First-principles data

Formula & Symmetry & Case & Theory & Result \\
\hline
Ti$_4$IrCu & - & (110) slab, thickness t ≈ 8 Å & r2SCAN & electronic DOS in a window of about ±0.2 eV centered on the Fermi energy 0.901 states/eV per atom \\
rock salt YBi & - & - & r2SCAN & Voigt–Reuss–Hill shear modulus 36.38 GPa; VRH Young's modulus 90.32 GPa; elastic stiffness constant C$_{11}$ 138.0 GPa; elastic stiffness constant C$_{12}$ 18.30 GPa; elastic stiffness constant C$_{44}$ 25.77 GPa; ν (Hill average) 0.241 \\
Sc$_2$Te$_3$(11$\bar{2}$0) surface & R$\bar{3}$, #148 & 14.1 Å thin film & PBEsol & surface energy per unit area 0.60 J m-2 \\
Mg3PdIn & - & (001) film, about 9 Å thick (on the ordered crystal's own axes) & TM & E$_{vac}$ − E$_F$ 4.00 eV \\